First-principles data

With DFT-PBEsol, we obtain for the band of the O-H stretch of hydrogen-bonded OH bonded to Sn (one mode per cell) at the reacting site after the step O-SnMe3* + H2O → O-SnMe2(OH)* + CH4 (earlier: SnMe4 binds at O-H and loses Me as CH4) on a-InGaZnO₄ surface at a coverage of 6.9 OH/nm² (computational cell 1.2 nm² in area) (remark: one small patch, and a learned potential made the glass; another conformer than in r2SCAN+rVV10; the product may have lower forms) an average interatomic distance in the bonds that stretch of 1.006 Å.
Calculations on the band of the antisymmetric C-H stretch of CH3 bonded to C (one mode per cell) at the reacting site before the step Et* + H* → C2H6 (earlier: C2H6 dissociates at a bond to H) on uncovered (110) face of molybdenum (computational cell 1.1 nm² in area) with DFT-PBEsol yield an average interatomic distance in the bonds that stretch of 1.101 Å.
Calculations on the band of the O-H stretch of OH bonded to two Hf (2 modes per cell) at the reacting site before the step O-H* + MoO2Cl2 → O-MoO2Cl* + HCl on amorphous HfO2 with 6.7 OH per nm² (1.2 nm² cell) with rev-vdW-DF2 (remark: one small patch, and a learned potential made the glass) yield an average interatomic distance in the bonds that stretch of 0.972 Å.
With r²SCAN+rVV10, we obtain for the band of the Zn-O stretch of O bonded to Hf and Zn (mixed with the bend of OH bonded to Hf and Si; the lower in wavenumber of 2 such; one mode per cell) at the reacting site after the step Hf-O-H* + ZnEt2 → Hf-O-ZnEt* + C2H6 (earlier: HfCl4 binds at O-H and loses Cl as HCl, then H2O replaces the grafted group's Cl with OH, releasing HCl (three times)) on α-cristobalite SiO₂(101) surface with 4.9 single silanol groups per nm² (computational cell 1.6 nm² in area) (remark: the product may have lower forms) an average interatomic distance in the bonds that stretch of 1.862 Å and a longitudinal interatomic force constant (Cartesian IFC) of the bond of 12.4 eV/Å².
Calculations on the band of the antisymmetric Al-O stretch of O bonded to three Al (one mode per cell) at the reacting site after the step O-SiMe3* + Al2Me6 → O-Al2Me5* + SiMe4 (earlier: SiMe3(NMe2) binds at O-H and loses NMe2 as HNMe2) on hydroxylated α-Al2O3(0001), with 15.3 bridging OH per nm² (1.4 nm² cell) with DFT-PBEsol (remark: the product may have lower forms) yield an average interatomic distance in the bonds that stretch of 1.789 Å.
Calculations on the band of the N-H stretch of hydrogen-bonded NH2 bonded to Hf and Si (one mode per cell) at the reacting site after the step N-HfCl2(NH2)* + NH3 → N-HfCl(NH2)2* + HCl (earlier: HfCl4 binds at N-H and loses Cl as HCl, then NH3 replaces the grafted group's Cl with NH2, releasing HCl) on β-Si3N4(0001) with 6.0 NH2 and 6.0 NH per nm² (1.5 nm² cell) with rev-vdW-DF2 (remark: the product may have lower forms) yield an average interatomic distance in the bonds that stretch of 1.048 Å.
With DFT-PBEsol, we obtain for the band of the antisymmetric Hf-N stretch of N bonded to two C and Hf (mixed with the rock of CH3 bonded to C; one mode per cell) at the reacting site after the step Si-H* + Hf(NEtMe)4 → Si-Hf(NEtMe)3* + HNEtMe on H–Si(111) (one Si–H bond per surface Si) (computational cell 1.2 nm² in area) (remark: the product may have lower forms) an average interatomic distance in the bonds that stretch of 2.007 Å.
With DFT-PBEsol, we obtain for the band of the symmetric Ir-Al stretch of Al bonded to two C and three Ir (one mode per cell) at the reacting site before the step Cl* + AlMe2* → AlMe2Cl (earlier: AlMe2Cl monomer dissociates at its bond to Cl) on uncovered (111) face of iridium (computational cell 1.0 nm² in area) an average interatomic distance in the bonds that stretch of 2.483 Å.
Calculations on the band of the O-H stretch of weakly hydrogen-bonded OH bonded to Al (one mode per cell) at the reacting site after the step O-H* + HfCl4 → O-HfCl3* + HCl on (101̄0) face of AlN whose topmost Al atoms each carry one OH and whose topmost N atoms each carry one H (computational cell 0.9 nm² in area) with HSE06-D3(BJ) (remark: the product may have lower forms) yield an average interatomic distance in the bonds that stretch of 0.957 Å.
With rev-vdW-DF2, we obtain for the band of the antisymmetric C-H stretch of CH3 bonded to Si (the higher in wavenumber of 2 such; 2 modes per cell) at the reacting site after the step SiMe3(NMe2) → SiMe3* + NMe2* on uncovered (111) face of aluminum (computational cell 1.1 nm² in area) (remark: the product may have lower forms) an average interatomic distance in the bonds that stretch of 1.101 Å.
Calculations on the band of the C-H stretch of CH bonded to two C and Ru (8 modes per cell) at the reacting site after the step RuCp2 → C10H9Ru* + H* (RuCp2 dissociates at a C-H bond of a ring) on ruthenium(0001) carrying a quarter monolayer of oxygen in hcp hollows, (2×2) (computational cell 1.0 nm² in area) with DFT-PBEsol (remark: the product may have lower forms) yield an average interatomic distance in the bonds that stretch of 1.091 Å.
Calculations on the band of the symmetric N-C stretch of CH3 bonded to N (3 modes per cell) at the reacting site after the step Ge-H* + Hf(NMe2)4 → Ge-Hf(NMe2)3* + HNMe2 on H–Ge(111) (one Ge–H bond per surface Ge) (computational cell 1.2 nm² in area) with r²SCAN+rVV10 (remark: the product may have lower forms) yield an average interatomic distance in the bonds that stretch of 1.452 Å, a longitudinal interatomic force constant (Cartesian IFC) of the bond of 19.9 eV/Å² and a fraction of the band's vibrational character from the assigned motion of 77 %.